DFT results

* ordered Sc₄.₅In₁.₅N in P-3m1: HISS mean density of states in a window of roughly ±0.4 eV centred on EF 0.696 states/eV per atom
* Mn₁₄FeGa in Amm2: PBEsol (remark: doubtful) mean density of states in a window of roughly ±0.4 eV centred on EF 1.354 states/eV per atom, spin polarization ratio near the Fermi energy 2.06 %, maximum local spin moment 0.995 μB
* MoCoGe in Pnma: optB88-vdW mean density of states in a window of roughly ±0.4 eV centred on EF 0.903 states/eV per atom
* Y₂Ru₃RhB₄C₂ in C222: HSE06 (remark: doubtful: the average over energy may be far from the value at the Fermi level itself, and can even change the other way) mean density of states in a window of roughly ±0.4 eV centred on EF 0.453 states/eV per atom
* Mo₆Ru₇ in R-3m, using the Mo₆Co₇ cell parameters: HLE17 mean density of states in a window of roughly ±0.4 eV centred on EF 1.021 states/eV per atom
* Ga₇N₆Sb in R3m: r2SCAN mean density of states in a window of roughly ±0.4 eV centred on EF 0.086 states/eV per atom
* V₂Mn₃Au in P6₃/mmc: r2SCAN mean density of states in a window of roughly ±0.4 eV centred on EF 1.004 states/eV per atom, G_VRH 90.17 GPa, E_VRH 240.5 GPa, elastic constant C11 386.6 GPa, elastic constant C12 187.1 GPa, elastic constant C13 165.7 GPa
* Ti₄ReSe₈ in C2/m: SOGGA mean density of states in a window of roughly ±0.4 eV centred on EF 0.621 states/eV per atom
* VMo₃S₇Se in P3m1, using the TaMo₃S₇Se cell parameters: r2SCAN mean density of states in a window of roughly ±0.4 eV centred on EF 0.113 states/eV per atom, spin polarization ratio near the Fermi energy -37.44 %, maximum local spin moment 0.981 μB
* Ca₂Co₂Cu in Immm, magnetic configuration: parallel: PBEsol mean density of states in a window of roughly ±0.4 eV centred on EF 1.050 states/eV per atom, spin polarization ratio near the Fermi energy -37.34 %, maximum local spin moment 0.925 μB
* Pt₄S₃Se₃Te₂ in Cm, +3.6% [100]/[010] shear strain: r²SCAN+D3(BJ) mean density of states in a window of roughly ±0.4 eV centred on EF 0.285 states/eV per atom, E(ε) − E(0) 3.805 meV per atom, shear stress τ 1.572 GPa
* PdNi4Cu4In3 in P3m1, at 9 GPa: r²SCAN-L mean density of states in a window of roughly ±0.4 eV centred on EF 0.497 states/eV per atom
* SiGe10C3 in Imm2: GFN1-xTB (tight binding) mean density of states in a window of roughly ±0.4 eV centred on EF 0.190 states/eV per atom
* CrIn₂Se₂S₂ in Imma, ferromagnetic: vdW-DF2 mean density of states in a window of roughly ±0.4 eV centred on EF 0.378 states/eV per atom, spin polarization ratio near the Fermi energy -1.72 %, maximum local spin moment 3.068 μB
* Ca₄ZnCu₅In₂ in Amm2, using the Ca₄ZnCu₅Al₂ cell parameters: r2SCAN mean density of states in a window of roughly ±0.4 eV centred on EF 0.416 states/eV per atom
* WMoRuCo₅ in C2, [010] axis strained uniaxially by -1.6%: optPBE-vdW mean density of states in a window of roughly ±0.4 eV centred on EF 0.921 states/eV per atom
* Zr4C2NO in P-1: BEEF-vdW mean density of states in a window of roughly ±0.4 eV centred on EF 0.282 states/eV per atom
* LaYScGaC in Pmmm, +0.8% (001) biaxial strain: r2SCAN mean density of states in a window of roughly ±0.4 eV centred on EF 0.443 states/eV per atom, E(ε) − E(0) 1.393 meV per atom, average in-plane stress (tensile positive) 1.210 GPa
* Pt₅Ge in C2/m: PBEsol mean density of states in a window of roughly ±0.4 eV centred on EF 0.786 states/eV per atom
* Sc₄ZrS in C2/c, under 1 GPa: BEEF-vdW mean density of states in a window of roughly ±0.4 eV centred on EF 1.067 states/eV per atom
* Ge3Si2C in P3m1, +1.5% uniaxial strain along [0001]: HSE06 mean density of states in a window of roughly ±0.4 eV centred on EF 0.064 states/eV per atom
* Zr3TaC2 in P-3m1: PBEsol mean density of states in a window of roughly ±0.4 eV centred on EF 0.772 states/eV per atom
* V3Zn in Pm-3m, spins ferromagnetic: optB88-vdW mean density of states in a window of roughly ±0.4 eV centred on EF 1.254 states/eV per atom, spin polarization ratio near the Fermi energy -2.23 %, maximum local spin moment 0.203 μB
* ZnNiO₂ in R3m, magnetic configuration: parallel: PBEsol mean density of states in a window of roughly ±0.4 eV centred on EF 0.523 states/eV per atom, spin polarization ratio near the Fermi energy -76.99 %, maximum local spin moment 1.521 μB
* In₃NAsSb in Cm: PBEsol mean density of states in a window of roughly ±0.4 eV centred on EF 0.209 states/eV per atom, relative energy vs. the Cm ordering with 33% heteroatomic pairs -1.282 meV per atom
* Ta2Nb2SiP7 in P1: TASK mean density of states in a window of roughly ±0.4 eV centred on EF 0.291 states/eV per atom
* ScAg₂O₄ in I4₁/a, [001] axis strained uniaxially by +1.5%: LAK (remark: doubtful: the average over energy may be far from the value at the Fermi level itself, and can even change the other way) mean density of states in a window of roughly ±0.4 eV centred on EF 0.511 states/eV per atom
* MgScAu₄Zn₂ in R-3m, R-3m-type order, 50% pairs of dissimilar atoms: PBEsol mean density of states in a window of roughly ±0.4 eV centred on EF 0.368 states/eV per atom, relative energy vs. the R-3m ordering with 100% heteroatomic pairs 17.38 meV per atom
* Ga₂Ge₃S₃Te₃ in R3m: HSE06 mean density of states in a window of roughly ±0.4 eV centred on EF 0.165 states/eV per atom
* W₂Re₃S₆Se₄ in Cm, under 2 GPa: LAK mean density of states in a window of roughly ±0.4 eV centred on EF 0.289 states/eV per atom
* Ti₂NbMoS₈ in Pmm2, [100] axis strained uniaxially by -2%: mBEEF mean density of states in a window of roughly ±0.4 eV centred on EF 0.332 states/eV per atom
* Pu2C3-type diyttrium tricarbide, +2.4% uniaxial deformation along [001], cell otherwise fixed: r2SCAN mean density of states in a window of roughly ±0.4 eV centred on EF 0.339 states/eV per atom, E(ε) − E(0) 5.829 meV per atom, longitudinal stress in uniaxial tension (+) or compression (−) 5.499 GPa